Calculated properties

## Al₄Sb₃As (P-43m, #215), manganese interstitial defect (Mnᵢ), ordered phase of the alloy
r2SCAN+rVV10 with HSE06 band edges results
remark: a lower state may be missing
ZPL energy for hole capture by the +1 charge state: 0.83 eV
relaxation energy for hole capture in charge state +1: 0.11 eV
avg. phonon energy (h⁺ capture at q = +1): 33 meV
Huang–Rhys factor (lower bound) for hole capture in the +1 charge state: 3.4
classical activation barrier to radiationless hole capture at a centre of charge +1: 1.15 eV
emission linewidth at 300 K for hole capture by the +1 charge state: 0.19 eV

## AlGa₃P₄ (P-43m, #215), strontium dopant on a gallium site (Sr_{Ga}), ordered phase of the alloy
DD-RSH-CAM results
remark: this method missed its lab check on levels
no-phonon line energy for electron trapping by the defect in charge state 0: 1.67 eV
Franck–Condon shift for electron capture at charge 0: 0.17 eV
mean phonon energy ħω for electron capture at q = 0: 31 meV
classical nonradiative multiphonon (NMP) barrier for electron capture in charge state 0: 3.29 eV
PL band maximum ħω_max for radiative capture of a CBM electron in charge state 0: 1.50 eV
spectral width of the emission at T = 300 K (e⁻ capture, initial q = 0): 0.23 eV

## rhombohedral YOF (R-3m), interstitial Ni
HSE results
remark: a lower state may be missing; this method missed its lab check on levels
no-phonon line energy for electron trapping by the defect in charge state +2: 3.94 eV
Franck–Condon shift for electron capture at charge +2: 1.69 eV
PL band maximum ħω_max for radiative capture of a CBM electron in charge state +2: 2.26 eV
spectral width of the emission at T = 300 K (e⁻ capture, initial q = +2): 0.79 eV

## WO₃ (P2₁/c, #14), platinum dopant on a tungsten site (Pt_{W})
DD-RSH-CAM results
remark: a charge may not be stable
no-phonon line energy for electron trapping by the defect in charge state 0: 1.99 eV
Franck–Condon shift for electron capture at charge 0: 1.51 eV
mean phonon energy ħω for electron capture at q = 0: 51 meV
lower bound on the HR factor for electron capture at charge 0: 29.6
classical nonradiative multiphonon (NMP) barrier for electron capture in charge state 0: 0.04 eV

## 2H-MoSe₂ (P6₃/mmc, #194), barium dopant on a molybdenum site (Ba_{Mo})
r2SCAN+rVV10 with HSE06 band edges results
ZPL energy for hole capture by the -2 charge state: 0.88 eV
relaxation energy for hole capture in charge state -2: 0.03 eV
emission linewidth at 300 K for hole capture by the -2 charge state: 0.09 eV

## AlGaSb₂ (P-4m2, #115), zinc interstitial defect (Znᵢ), ordered phase of the alloy
HSE results
remark: a lower state may be missing; this method missed its lab check on levels
ZPL energy for hole capture by the 0 charge state: 0.90 eV
relaxation energy for hole capture in charge state 0: 0.08 eV
photoluminescence peak energy for radiative recombination of a valence-band hole with the defect in charge state 0: 0.82 eV
emission linewidth at 300 K for hole capture by the 0 charge state: 0.15 eV

## Al₃InP₄ (P-43m, #215), platinum dopant on an aluminum site (Pt_{Al}), ordered phase of the alloy
HSE results
ZPL energy for hole capture by the -1 charge state: 1.24 eV
relaxation energy for hole capture in charge state -1: 0.22 eV
avg. phonon energy (h⁺ capture at q = -1): 33 meV
Huang–Rhys factor (lower bound) for hole capture in the -1 charge state: 6.6
classical activation barrier to radiationless hole capture at a centre of charge -1: 1.20 eV
photoluminescence peak energy for radiative recombination of a valence-band hole with the defect in charge state -1: 1.02 eV

## zircon (ZrSiO₄), indium dopant on a silicon site (In_{Si})
r2SCAN with HSE06 band edges results
remark: this method missed its lab check on levels
no-phonon line energy for electron trapping by the defect in charge state 0: 5.50 eV
Franck–Condon shift for electron capture at charge 0: 1.02 eV
mean phonon energy ħω for electron capture at q = 0: 48 meV
classical nonradiative multiphonon (NMP) barrier for electron capture in charge state 0: 4.88 eV
spectral width of the emission at T = 300 K (e⁻ capture, initial q = 0): 0.61 eV

## luzonite AlGa₃As₄ (P-43m, #215), platinum interstitial defect (Ptᵢ), ordered phase of the alloy
HSE results
remark: a lower state may be missing; this method missed its lab check on levels
no-phonon line energy for electron trapping by the defect in charge state +1: 1.44 eV
Franck–Condon shift for electron capture at charge +1: 0.20 eV
mean phonon energy ħω for electron capture at q = +1: 23 meV
lower bound on the HR factor for electron capture at charge +1: 8.4
classical nonradiative multiphonon (NMP) barrier for electron capture in charge state +1: 1.98 eV
PL band maximum ħω_max for radiative capture of a CBM electron in charge state +1: 1.24 eV

## rhombohedral perovskite AlLaO₃, phosphorus interstitial defect (Pᵢ)
r2SCAN with HSE06 band edges results
remark: a lower state may be missing
ZPL energy for hole capture by the +1 charge state: 2.82 eV
relaxation energy for hole capture in charge state +1: 0.99 eV
avg. phonon energy (h⁺ capture at q = +1): 52 meV
Huang–Rhys factor (lower bound) for hole capture in the +1 charge state: 18.9
classical activation barrier to radiationless hole capture at a centre of charge +1: 0.86 eV
emission linewidth at 300 K for hole capture by the +1 charge state: 0.61 eV

## Al₃GaP₄ (P-43m, #215), palladium dopant on an aluminum site (Pd_{Al}), ordered phase of the alloy
r2SCAN with HSE06 band edges results
ZPL energy for hole capture by the -1 charge state: 1.19 eV
relaxation energy for hole capture in charge state -1: 0.20 eV
avg. phonon energy (h⁺ capture at q = -1): 34 meV
Huang–Rhys factor (lower bound) for hole capture in the -1 charge state: 5.7
classical activation barrier to radiationless hole capture at a centre of charge -1: 1.25 eV
emission linewidth at 300 K for hole capture by the -1 charge state: 0.25 eV

## Ge₄Se₃S (P-1, #2), nitrogen dopant on a sulfur site (N_{S}), ordered phase of the alloy
DD-RSH-CAM results
remark: may be too deep; a lower state may be missing; this method missed its lab check on levels
no-phonon line energy for electron trapping by the defect in charge state 0: 1.24 eV
Franck–Condon shift for electron capture at charge 0: 0.28 eV
mean phonon energy ħω for electron capture at q = 0: 36 meV
lower bound on the HR factor for electron capture at charge 0: 7.9
classical nonradiative multiphonon (NMP) barrier for electron capture in charge state 0: 0.81 eV
PL band maximum ħω_max for radiative capture of a CBM electron in charge state 0: 0.96 eV